DFT results

Au6Cu2Mn (C2/m) by r2SCAN → maximum local spin magnetic moment μ_spin within a sphere 4.19 μ_B
AgBa2O6U (C2/m) by r2SCAN → maximum local spin magnetic moment μ_spin within a sphere 0.39 μ_B
Al16Fe3Sc4 (P4/mmm) by r2SCAN → maximum local spin magnetic moment μ_spin within a sphere 1.67 μ_B
At5CoY4 (C2/m) by r2SCAN+rVV10 → maximum local spin magnetic moment μ_spin within a sphere 0.87 μ_B
BaMnSe2 (P21/c) by r2SCAN+rVV10 → maximum local spin magnetic moment μ_spin within a sphere 4.18 μ_B, mean spin splitting ⟨ΔE_s⟩ of the filled bands (topmost 1 eV) 0.033 eV, average spin splitting in the lowest 1 eV of unoccupied states 0.031 eV, min E(other magnetic orders) − min E(altermagnetic orders) -0.1 meV per magnetic atom
La8CoZn2 (C2/m) by r2SCAN → maximum local spin magnetic moment μ_spin within a sphere 1.51 μ_B
CrIr2Pd (R-3m) by r2SCAN → maximum local spin magnetic moment μ_spin within a sphere 2.35 μ_B
CaGe2MnRh (I-4m2) by r2SCAN → maximum local spin magnetic moment μ_spin within a sphere 3.49 μ_B
VCrC (P21212) by r2SCAN → maximum local spin magnetic moment μ_spin within a sphere 0.71 μ_B, min E(other magnetic orders) − min E(altermagnetic orders) -1.9 meV per magnetic atom
EuAu3In3 (Pmmn) by r2SCAN → maximum local spin magnetic moment μ_spin within a sphere 6.86 μ_B
FrLiMnSe2 (I-4m2) by r2SCAN+rVV10 → maximum local spin magnetic moment μ_spin within a sphere 4.21 μ_B
MnTaTe2 (Cmce) by r2SCAN+rVV10 → maximum local spin magnetic moment μ_spin within a sphere 3.29 μ_B, min E(other magnetic orders) − min E(altermagnetic orders) -258 meV per magnetic atom
FeRuZr2 (P4/mmm) by r2SCAN → maximum local spin magnetic moment μ_spin within a sphere 1.43 μ_B
F5KNp (C2/c) by r2SCAN+U → maximum local spin magnetic moment μ_spin within a sphere 2.53 μ_B, mean spin splitting ⟨ΔE_s⟩ of the filled bands (topmost 1 eV) 0.001 eV, average spin splitting in the lowest 1 eV of unoccupied states 0.001 eV, min E(other magnetic orders) − min E(altermagnetic orders) 0.0 meV per magnetic atom
Y2HfCo2 (Immm) by r2SCAN → maximum local spin magnetic moment μ_spin within a sphere 0.82 μ_B
CeNaNiS3 (Cmcm) by r2SCAN → maximum local spin magnetic moment μ_spin within a sphere 0.99 μ_B